Within DFT (PBEsol), PdTa₂S₄TeSe (Cm) (remark: doubtful: it includes the strain energy of another functional's geometry) is found to have an energy of mixing from PdTa2S4Se2 and PdTa2S4Te2 in the Cm structure of -1.511 meV/atom.